* magnesium thallium manganese fluoride (MgTl2MnF6) (Fm-3m), Cl at the F position (ClF), 1 of 18 replaced: vdW-DF2 net spin magnetisation per cell 15 μ_B, max. atomic spin moment ms 4.633 μ_B
* ordered In0.25Al0.75P (Pc), neutral vacant In site (VIn), supercell of 32 atoms: GGA-PBEsol (remark: doubtful: the cell, or its vacuum, may be too small for this result) net spin magnetisation per cell 1 μ_B, max. atomic spin moment ms 0.266 μ_B
* cubic Hf3N4, Pd at the Hf position (PdHf), Pd doping level: 4.17%: AK13 (remark: doubtful: the moment doesn't fit the electron count, so bands are partly filled on this k-mesh) net spin magnetisation per cell 0.798 μ_B, max. atomic spin moment ms 0.325 μ_B
* Ca2MnSbO6 (C2/m), As substituting for Sb, 1 in 4: r²SCAN (remark: not the ground state) net spin magnetisation per cell 16 μ_B, max. atomic spin moment ms 3.422 μ_B
* zirconium tin sulfide (ZrSn3S8) (P3m1), P at the S position (PS) (site 4 of 8), 1 of 24 replaced: mTASK net spin magnetisation per cell 1 μ_B, max. atomic spin moment ms 0.367 μ_B
* lithium copper tantalum selenide (LiCu2TaSe4) (P-42m), Cl at the Se position (ClSe), 1 of 16 replaced: LDA net spin magnetisation per cell 1 μ_B, max. atomic spin moment ms 0.470 μ_B
* ordered Si0.5Sn0.5 (I-4), Co at the Si position (CoSi) (next to 4 Si), 1 of 15 replaced: GGA-PBEsol (remark: doubtful: the moment doesn't fit the electron count, so bands are partly filled on this k-mesh) net spin magnetisation per cell 0.630 μ_B, max. atomic spin moment ms 0.273 μ_B
* K2TlGaF6 (R-3), Se substituting for F, 1 in 18: r²SCAN net spin magnetisation per cell 1 μ_B, max. atomic spin moment ms 0.496 μ_B
* InAl3P2As2 (Cm), O substituting for P (next to 3 Al and 1 In), 1 in 8: LDA (remark: doubtful: the moment doesn't fit the electron count, so bands are partly filled on this k-mesh) net spin magnetisation per cell 0.747 μ_B, max. atomic spin moment ms 0.369 μ_B
* La3SeO3 (R-3), N at the O position (NO), N doping level: 16.7%: GGA-PBEsol net spin magnetisation per cell 1 μ_B, max. atomic spin moment ms 0.026 μ_B
* RbKBrI (P4/mmm), Te at the I position (TeI), 1 of 8 replaced: LDA net spin magnetisation per cell 1 μ_B, max. atomic spin moment ms 0.784 μ_B
* Ru-Ni-Cu compound Ru2NiCu (P4/mmm), Mn at the Cu position (MnCu), 1 of 9 replaced: r2SCAN+rVV10 (remark: doubtful: the cells may be in different spin or electronic states, so their differences needn't come from the stated change) net spin magnetisation per cell 4.107 μ_B
* BaMnP2Se8 (P-3), Sb at the P position (SbP), 1 of 6 replaced: HLE17 net spin magnetisation per cell 9.002 μ_B, max. atomic spin moment ms 3.900 μ_B
* GeS2 (I-42d), Al at the Ge position (AlGe), Al doping level: 25%: rMGGAC net spin magnetisation per cell 0.996 μ_B, max. atomic spin moment ms 0.119 μ_B
* SrCa3O4 (Pm-3m), Ag substituting for Sr, 1 in 4: LDA net spin magnetisation per cell 1 μ_B, max. atomic spin moment ms 0.324 μ_B
* cadmium zinc sulfide (CdZn2S3) (Cm), In at the Cd position (InCd) (site 2 of 2), 1 of 6 replaced: GGA-PBEsol (remark: doubtful: the moment doesn't fit the electron count, so bands are partly filled on this k-mesh) net spin magnetisation per cell 0.750 μ_B, max. atomic spin moment ms 0.157 μ_B
* Cu2Al2STe3 (C2), Cl at the S position (ClS), 1 of 4 replaced: HLE16 (remark: doubtful) net spin magnetisation per cell 0.991 μ_B
* potassium copper niobium selenide (KCu2NbSe4) (Pm), Cd at the Cu position (CdCu) (site 2 of 2), 1 of 8 replaced: mBEEF net spin magnetisation per cell 1 μ_B, max. atomic spin moment ms 0.630 μ_B
* Co-Pd-Ni compound Co4PdNi (P-6m2), neutral vacant Pd site (VPd), supercell of 54 atoms: MVS (remark: doubtful) net spin magnetisation per cell 75.65 μ_B
* In2GaP3 (R3), neutral Ga vacancy (site 1 of 2), 24-atom cell: GGA-PBEsol (remark: doubtful: the moment doesn't fit the electron count, so bands are partly filled on this k-mesh) net spin magnetisation per cell 0.859 μ_B, max. atomic spin moment ms 0.092 μ_B
* Ba2NCl (R-3m), O at the Cl position (OCl), O doping level: 25%: r²SCAN net spin magnetisation per cell 1 μ_B
* yttrium manganese carbide (YMnC2) (P63/mmc), neutral vacant C site (VC), supercell of 32 atoms: r²SCAN (remark: doubtful) net spin magnetisation per cell 22.86 μ_B
* InGa3P2As2 (R3m), neutral antisite Ga on the P sublattice (GaP) (site 3 of 4), supercell of 48 atoms: GGA-PBEsol (remark: doubtful: it relaxed to a cell whose proportions differ from the given one's by over 8%) net spin magnetisation per cell 0.527 μ_B, max. atomic spin moment ms 0.056 μ_B
* ScAs3S6 (P21/m), Si at the As position (SiAs) (site 3 of 3), 1 of 12 replaced: SCAN+rVV10 net spin magnetisation per cell 1 μ_B, max. atomic spin moment ms 0.189 μ_B
* Mn-Fe-Ni compound Mn2FeNi (I-4m2), Co at the Mn position (CoMn) (site 1 of 2), 1 of 16 replaced: r²SCAN (remark: doubtful: a reported test of magnetic order or of stability may not show what is said of it) net spin magnetisation per cell 84.68 μ_B, max. atomic spin moment ms 3.718 μ_B
* potassium iron oxide (K3FeO2) (P41212), S at the O position (SO), 1 of 8 replaced: TASK net spin magnetisation per cell 12 μ_B, max. atomic spin moment ms 3.025 μ_B
* M-YTaO4, Ce at the Y position (CeY), 1 of 4 replaced: GGA-PBEsol net spin magnetisation per cell 1 μ_B, max. atomic spin moment ms 0.822 μ_B
* Pb5Ge3O11 (P3), Bi substituting for Pb (site 7 of 9), 1 in 15: DD-r2SCANH (remark: doubtful) net spin magnetisation per cell 1 μ_B
* Cu2ZnGeTe4 (I-4), W substituting for Cu (site 2 of 2), 1 in 8: r²SCAN (remark: doubtful: the moment doesn't fit the electron count, so bands are partly filled on this k-mesh) net spin magnetisation per cell 1.206 μ_B, max. atomic spin moment ms 0.870 μ_B
* SrBi2O6 (P-31m), neutral Sr-on-Bi antisite, 27-atom cell: GGA-PBEsol net spin magnetisation per cell 3.001 μ_B, max. atomic spin moment ms 0.334 μ_B
* indium tin iodide (InSnI3) (Cmcm), Se at the I position (SeI) (site 2 of 2), 1 of 18 replaced: r²SCAN net spin magnetisation per cell 0.999 μ_B, max. atomic spin moment ms 0.276 μ_B
* GaAlPAs (Pmm2), neutral Ga-on-As antisite, 32-atom cell: v2-sregTM (remark: doubtful) net spin magnetisation per cell 0.236 μ_B, max. atomic spin moment ms 0.047 μ_B